Calculated properties

At the EAM (force field) level, hexagonal Ti$_{2}$CuAg$_{3}$ [#187] shows a lowest Γ-point phonon frequency excluding acoustic modes (imaginary reported as negative) of -40.09 cm^-1. According to PBEsol, Li2MgHgN2 [R3m] has a lowest Γ-point phonon frequency excluding acoustic modes (imaginary reported as negative) of 111.3 cm^-1. According to PBEsol, tetragonal magnesium boronitride [#123] (+1% uniaxial strain parallel to [001]) has a lowest Γ-point phonon frequency excluding acoustic modes (imaginary reported as negative) of 152.6 cm^-1. According to PBEsol, tetragonal TaVCo$_{2}$Sb$_{2}$ [#115] has a lowest Γ-point phonon frequency excluding acoustic modes (imaginary reported as negative) of 98.98 cm^-1. According to LDA, NaSrP [F-43m] has a lowest Γ-point phonon frequency excluding acoustic modes (imaginary reported as negative) of 169.7 cm^-1. According to HSE06, rhombohedral potassium hexafluoroaurate(V) [#166] has a lowest Γ-point phonon frequency excluding acoustic modes (imaginary reported as negative) of -28.15 cm^-1. According to rVV10, 1T-vanadium(IV) sulfide [#164] (+1.2% uniaxial strain parallel to [11$\bar{2}$0]) has a lowest Γ-point phonon frequency excluding acoustic modes (imaginary reported as negative) of 148.7 cm^-1. According to PBEsol, tetragonal TiNbWAl [#99] (at 5 GPa) has a lowest Γ-point phonon frequency excluding acoustic modes (imaginary reported as negative) of 162.7 cm^-1. At the r2SCAN level, tetragonal KCuO [#139] (under biaxial strain of +3% in the (001) plane, other dimensions fixed) shows a lowest Γ-point phonon frequency excluding acoustic modes (imaginary reported as negative) of 64.60 cm^-1. According to r2SCAN, SrLa2SnO6 [R-3] (-1.5% uniaxial strain along [11-20]) has a lowest Γ-point phonon frequency excluding acoustic modes (imaginary reported as negative) of 105.2 cm^-1, an average ε$_{∞}$ of 4.024 and a n$_{avg}$ (long-wavelength limit, mean over directions) of 2.006. According to PET-OMat-S (machine-learned potential), monoclinic Ti$_{2}$CuAl$_{3}$ [#6] has a lowest Γ-point phonon frequency excluding acoustic modes (imaginary reported as negative) of 64.11 cm^-1. According to HISS, triclinic AgGaCl$_{3}$Br [#1] (-1% uniaxial strain parallel to [100]) has a lowest Γ-point phonon frequency excluding acoustic modes (imaginary reported as negative) of 24.05 cm^-1. At the r2SCAN level, orthorhombic Ba$_{2}$Tl$_{2}$O$_{5}$ [#46] (-2.4% biaxial strain parallel to (001)) shows a lowest Γ-point phonon frequency excluding acoustic modes (imaginary reported as negative) of -211.0 cm^-1. According to r2SCAN, rhombohedral CdHg$_{3}$Te$_{4}$ [#160] (at 0.5 GPa) has a lowest Γ-point phonon frequency excluding acoustic modes (imaginary reported as negative) of 17.24 cm^-1. At the PET-OMat-S (machine-learned potential) level, Ba2Ni3Ga [Pmm2] shows a lowest Γ-point phonon frequency excluding acoustic modes (imaginary reported as negative) of 61.97 cm^-1. According to HSE06, C40 NbSi2 [P6422] has a lowest Γ-point phonon frequency excluding acoustic modes (imaginary reported as negative) of 149.2 cm^-1. According to PBEsol, CaPdAuGa2 [I-4m2] has a lowest Γ-point phonon frequency excluding acoustic modes (imaginary reported as negative) of 51.76 cm^-1. At the HSE06+D3(BJ) level, trigonal W$_{3}$MoS$_{3}$Se$_{5}$ [#156] (at 4.5 GPa) shows a lowest Γ-point phonon frequency excluding acoustic modes (imaginary reported as negative) of 29.86 cm^-1. According to r2SCAN, monoclinic CdMgAsO$_{4}$F [#15] has a lowest Γ-point phonon frequency excluding acoustic modes (imaginary reported as negative) of 11.22 cm^-1, an average ε$_{∞}$ of 3.166 and a n$_{avg}$ (long-wavelength limit, mean over directions) of 1.779. At the PET-OMat-S+D3(BJ) (machine-learned potential) level, triclinic AsSBr [#2] shows a lowest Γ-point phonon frequency excluding acoustic modes (imaginary reported as negative) of 61.29 cm^-1. At the r2SCAN level, tetragonal Nb$_{2}$Co [#140] (+3% biaxial strain parallel to (110)) shows a lowest Γ-point phonon frequency excluding acoustic modes (imaginary reported as negative) of 124.0 cm^-1. According to vdW-DF, hexagonal InGaSSe [#186] has a lowest Γ-point phonon frequency excluding acoustic modes (imaginary reported as negative) of 14.86 cm^-1. At the PBEsol level, monoclinic YSc$_{3}$O$_{8}$ [#8] (under biaxial strain of +1.6% in the (010) plane, other dimensions fixed) shows a lowest Γ-point phonon frequency excluding acoustic modes (imaginary reported as negative) of 144.7 cm^-1, an average ε$_{∞}$ of 4.734 and a n$_{avg}$ (long-wavelength limit, mean over directions) of 2.176. According to PET-OMAD-S (machine-learned potential), orthorhombic Ga$_{6}$AlAsSb$_{6}$ [#44] (+1% uniaxial strain parallel to [100]) has a lowest Γ-point phonon frequency excluding acoustic modes (imaginary reported as negative) of 36.83 cm^-1.